Computed values

the gas-phase dissociative electron attachment e⁻ + V(vinyl)4 → V(vinyl)3 + C2H3⁻ / ωB97M-V//ωB97X-D3(BJ) (remark: not checked against measurements) / reaction threshold energy from thermochemistry at 0 K 1.37 eV
pristine aluminum (111) substrate, C atom (bonded to 3 H and C; one of 4 alike) of intact adsorbed Hf(NEtMe)4, surface concentration Γ = 0.69 nm⁻² / r2SCAN on r2SCAN+rVV10 geometries / Bader charge on C in the ground state 0.01 e / spread of initial-state C 1s binding-energy shifts over like sites (maximum minus minimum) 0.40 eV
TS for H penetration into the Si/Ti-terminated TiSi(210) surface, axes b < c < a, 1.0 H atoms/nm², between its most stable site on the surface and that up to 2.15 Å deep / rev-vdW-DF2 / maximum host-atom displacement 0.20 angstrom / energy cost of distorting the host lattice 0.16 eV
gaseous Zr(OMe)4(NHMe2)⁺, doublet, in loosely held pieces, cation of: (dimethylamine)tetramethoxozirconium / ωB97X-D3(BJ) (remark: DFT may falsely share the charge between the ion's pieces) / minimum interatomic separation between Zr and O 1.904 angstrom / distance between Zr and N 3.654 angstrom
InGaZnO₄ quenched into the amorphous state at 270 K ps⁻¹, O atom (neighbours Zn at 1.99 Å (which has 4 O), In at 2.03 Å (4 O), In at 2.09 Å (6 O)), no defects, quench #7, broadening = 1 eV, energy calibrated to expt. ZnO peak / LAK with a full core hole on r2SCAN geometries (remark: not checked against measurements; a learned potential made the glass) / O K-edge absorption cross section at the 1st of 3 peaks 0.73 Mb / peak absorption cross section at the oxygen K edge (2nd peak out of 3) 0.96 Mb / O K-edge NEXAFS cross section at the 3rd of 3 maxima 0.72 Mb
La diffusing along the Σ11 (113)[11̄0] STGB of fcc Rh / GGA-PBEsol (remark: the same calculation in r2SCAN missed its lab check) / migration energy of the La–vacancy pair on Rh sites along [11̄0] 3.18 eV / migration energy of the La–vacancy pair on Rh sites along [332̄] 3.68 eV
pristine (001) facet of m-HfO₂, Si atom (bonded to 4 H, and to O and Hf of the surface) of intact adsorbed SiH4, surface concentration Γ = 0.95 nm⁻² / HSE06 ΔSCF on r2SCAN+rVV10 geometries (remark: not checked against measurements; the surface is metastable, as it has a lower form; at best metastable, as a reacted form is lower; a bond of the surface opens) / Si 2p3/2 XPS peak shift in binding energy, referenced to Si with 4 bonded H neighbours in SiH₄ vapour 0.29 eV
gas-phase reaction SiH₂I₂ + Si(CH₃)₃(N(CH₃)₂) → SiH₂IN(CH₃)₂ + SiI(CH₃)₃ / ωB97X-D3(BJ) / ΔS‡ (298 K, 1 bar, singlet path, vs. separated reactants) -222.7 J/(mol K) / ΔE_ZPE (singlet TS minus separated reactants) 14.5 kJ mol⁻¹
amorphous SiO₂ with a surface concentration of 1.4 free –OH sites/nm², etch step (*O)SiF3 + HF(g) → *OH + SiF4(g) (HF breaking the last Si-O back bond, with a neighbouring group of the surface as the proton's relay; once the site has reacted with 2 HF), surface Si with pre-reaction bonds to F of 1.56, 1.57 and 1.58 Å and to O of 1.59 Å, of which the 1.59 Å one breaks, lateral cell area 1.45 nm² / rev-vdW-DF2//r2SCAN+rVV10 (remark: not checked against measurements; one patch of a glass that a learned potential made; one site of one small amorphous model; the surface is metastable, as it has a lower form) / adsorption energy of the pre-reaction complex (negative if exothermic) -0.42 eV / net energy change from isolated reactants to isolated products 0.04 eV / adsorbed product complex energy with respect to the isolated reactants -0.41 eV / desorption energy of the gas-phase product 0.44 eV
unsupported (100) film of bct (P42/mnm) ZnO, 6 cation layers thick, 2×1 slab with H₂O adsorbed on both sides, 2 per 36 Å² on each, indexed to a 5.5 × 5.5 × 3.3 Å cell / PBEsol on r2SCAN+rVV10 geometries (remark: not checked against measurements; sensitive to the arrangement of H) / absolute difference in E_vac between the top and bottom surfaces 0.00 eV
SiC (F-43m), Be on Si's site at the Si core of the Lomer edge dislocation, Burgers vector 1/2⟨110⟩, line along ⟨110⟩, glide plane (001), core structure: 5/7 ring, one defect per 12.3 Å of line / HSE06 on r2SCAN geometries (remark: the same calculation in r2SCAN missed its lab check in Si; may be much too strong, as the cell's other dislocations add to the shear; the crystal between the cell's cores is strongly sheared) / segregation energy from the bulk (charge state -1) to the dislocation core (charge state 0), Fermi level at mid-gap, sign chosen so that positive means attraction 1.63 eV / segregation energy to the dislocation for charge state 0, sign chosen so that positive means attraction 2.50 eV / segregation energy to the dislocation for charge state -1, sign chosen so that positive means attraction 1.49 eV / segregation energy to the dislocation for charge state -2, sign chosen so that positive means attraction 0.86 eV
GaN(101̄0) with 1 ML of NH₂ on Ga and 1 ML of H on N (1 ML = one per top-layer atom of that element), O atom (in O2; bonded to O) of reacted O3 (split into H2NO (with NH2 from the slab, with no bond to the surface) and O2 (on Ga)), surface concentration Γ = 1.01 nm⁻² / HSE06 ΔSCF on r2SCAN+rVV10 geometries (remark: its lab check passed, but had no case like this; other products may be lower; less sure, as electrons probably drifted into a level that the hole pulls down) / O 1s core-level binding energy (CLBE, from the surface's pre-adsorption vacuum level, aligned to one measured peak) 536.35 eV
orthorhombic (oIII, Pca2_1) ZrO₂ with 1.56% of its oxygen sites left vacant without charge compensation, constrained to polar-phase (111) (ε_biaxial = 0%), own most stable orientation, Zr₃₂O₆₃ per cell / HSE06 on r2SCAN+rVV10 geometries (remark: not checked against measurements) / offset of the highest occupied level from that of the polar Pca2_1 film, aligned at the anions 0.00 eV / CBM relative to the polar Pca21 film's CBM, anion-aligned 0.00 eV
initially clean Mo(110) with 1.2 Cl atoms added per nm², recoil ejection of MoCl from the surface, collective kick of the MoCl unit (shared ligands in) along the surface normal, outward, 10 Mo–Mo and 2 Cl–Mo bonds to the surface, Mo at −1.92 Å relative to the highest atom, 0.84 nm² cell, 0 K, one 9.083 eV trajectory / r2SCAN molecular dynamics / potential energy change at 15.28 fs 1.09 eV / potential energy change at 31.53 fs 2.59 eV / potential energy change at 46.52 fs 3.74 eV / potential energy change at 66.53 fs 4.84 eV / potential energy change at 90.99 fs 5.85 eV / potential energy change at 116.7 fs 6.86 eV
[Cr(H₃SiO₄)(OH)(H₂O)₄]⁺ cation in water, octahedral, quartet, ligand bound by 1 O, protonated at O ×3; ligand, in any protonation state: silicate / ωB97M-V/SMD//B3LYP-D4 with no outer waters / ε_HOMO -10.088 eV / energy of the lowest unoccupied molecular orbital (which may be diffuse) 0.391 eV / ΔE_solv (continuum model) -416.6 kJ mol⁻¹ / molecular dipole moment referenced to the center of mass 19.15 D
the reaction CH3CH(CH3)OH* → CH3CH(CH2)OH* + H* on Ir(111) precovered with 1.9 (MeCp) per nm², 1.61 nm² cell / optB88-vdW//rev-vdW-DF2 (remark: the same calculation in rev-vdW-DF2 missed its lab check on clean surfaces' barriers; it binds differently on the clean surface; the clean surface's cell may differ in width) / transition-state energy relative to that on the clean surface, both referenced to the gas phase 0.25 eV